Within r2SCAN + SOC, Cd2Ca2KSb3 in Pnma is found to have a r²SCAN energy gap with spin-orbit interaction of 0.17 eV.
Within DFT (r2SCAN), SnCuAsS4 in Imma is found to have a linear pressure coefficient of Eg of 4.3 meV/GPa, a computed slope of Eg versus the natural logarithm of volume of -0.34 eV, a computed direct-gap volume deformation potential aV of -2.45 eV and a hydrostatic bulk modulus of 78.3 GPa.
CrAgRb2S4 in Fddd was studied in r2SCAN+rVV10 shifted to the HSE06 gap, where its long-wavelength limit of the optical refractive index n∞ equals 2.31, its ε_inf equals 5.36, its n at 589 nm equals 2.44, its long-wavelength refractive-index anisotropy equals 0.400, its optical birefringence at 589 nm equals 0.485 and its direct absorption edge (α = 1 μm⁻¹) equals 1.40 eV.
Within r2SCAN+rVV10, BiCa4Te2I in I4/mmm is found to have a splitting of the top two valence bands of 0.10 eV.
Within DFT (r2SCAN), the 99Ru Mössbauer parameters of RuVAs in P-62m is found to have an isomeric shift of ruthenium referred to Ru metal of -0.43 mm/s.
Ni2Cd2PbO6 in C2/m was studied in hybrid DFT (HSE06), where its computed energy gap equals 1.58 eV.
IrNi3Te8 in C2/m was studied in r2SCAN+rVV10, where its density of states at the Fermi level with spin-orbit coupling equals 0.44 per eV per atom.
RuMnCr2 in Pmmm was studied in DFT (r2SCAN), where its atomic volume equals 13.4 Å³ per atom.